Calculated properties

- Zr₂Ti₃N₅ in C2/m, +2% uniaxial strain along [001]: GGA-PBEsol N(E) within ~0.2 eV of E_F 0.402 states/eV per atom, E_strain 4.602 meV/atom, longitudinal stress in uniaxial tension (+) or compression (−) 7.205 GPa